First-principles data

cubic zinc metatitanate (ZnTiO$_3$) in Pm$\bar{3}$m, under 8 GPa pressure
functional: DFT-PBE
remark: doubtful
density of states within about 0.2 eV of the Fermi energy: 0.084 states/eV per atom